Calculated properties

[DFT-PBEsol] tetragonal VNO [I4_1md] (remark: without LO-TO splitting): highest optical phonon frequency at Γ = 836 1/cm
[vdW-DF2] tetragonal Ru2SiP [P4/mmm]: density of states within about 0.2 eV of the Fermi energy = 0.525 states/eV per atom, Voigt–Reuss–Hill shear modulus = 86.28 GPa, Young's modulus E in the Hill approximation = 223.2 GPa, elastic modulus C11 = 331.0 GPa, elastic modulus C12 = 101.4 GPa, elastic modulus C13 = 112.5 GPa